Simulation summary

r2SCAN gives a neutral Pd-on-Fe antisite defect (Pd(Fe)) in FePdSi4 (R-3m, No. 166) (24 atoms per supercell) an average nearest-neighbor outward relaxation at the defect site of 0.137 Å and a maximum host-atom displacement of 0.170 Å.
PBEsol gives the (110) surface of RhAl3 (P4/mmm) (8.0 Å film) a density of electronic states g(E) within roughly 0.2 eV on either side of the Fermi level of 0.532 states/eV per atom.
revPBE gives a (010)-oriented surface of HfSiO4 (Cmmm, No. 65) (9.8 Å thick film) a calculated band-gap energy of 1.1 eV. Measurements on bulk HfSiO4 (amorphous) find a band gap of 6.0 eV.
PBE0 gives 2H-MoS2 (P63/mmc) (under +2% of biaxial strain in the (0001) plane) a calculated width of the largest electronic gap close to E_F of 1.877 eV and a calculated energy separation between the highest filled and lowest empty states of 1.877 eV.
HSE06@PBE gives ordered Cs0.5K0.5Br (P-3m1, No. 164) a calculated lowest direct band-gap energy E_dir of 5.511 eV.
PBE+D3(BJ) predicts that a neutral Al vacancy defect (v(Al)) in SbAlSe3 (P3m1, No. 156) (vs. pure elements, 35 atoms/cell) has an E_form of 1.9 eV.
PBEsol predicts that LaNi4Al (P-6m2) has a volume of 14 Å3/atom.
PW91 predicts that a film with its surfaces parallel to the (11-20) planes of MgSe (thickness ≈ 8 Å, Te substituted for the outermost Se) has an electron affinity (EA) of 3.5 eV.
LAK gives a Bi atom occupying a Ge lattice site (Bi(Ge)) (next to 1 Ge, 4 Si and 5 W) in WGeSi (Cm, No. 8) (Bi doping level: 11.1%) a density of electronic states g(E) within roughly 0.4 eV on either side of the Fermi level of 0.169 states/eV per atom.
PET-MAD-S 1.6 (machine-learned potential) predicts that YScCu2 (P4/mmm, No. 123) has a volume of 19 Å3/atom.
SevenNet-0 (machine-learned potential) gives Pt2CuAl6 (I4/mmm, No. 139) an elastic stiffness constant C44 of 31.56 GPa.
r²SCAN+D3(BJ) gives a (0001)-oriented surface of MgCuO3 (R-3, No. 148) (13.7 Å thick film) (remark: doubtful: it includes the strain energy of another functional's geometry) a γ_surf of 1.1 J/m².
r2SCAN predicts that a (11-20)-oriented surface of Pb2SnS2Se (P3m1, No. 156) (4.3 Å thick film) has a VBM depth below vacuum of 4.8 eV.
PW91 gives a (110)-oriented surface of Fe2RhCo (P4/mmm, No. 123) (8.2 Å thick film) an electron work function of 4.6 eV.
revPBE predicts that P substituting for C (site 4 of 5) in SiC (P3m1) (1 in 20) (remark: doubtful: it includes the strain energy of another functional's geometry) has a ΔE_sub of 2.6 eV.
PBEsol predicts that MgNiH3 (Pm-3m, No. 221) has a lattice parameter a of 3.311 Å, a ρ_calc of 3.936 g/cc, a mean distance to the closest neighbouring atom of 1.793 Å and an average distance from Mg to its 12 nearest neighbors of 2.341 Å.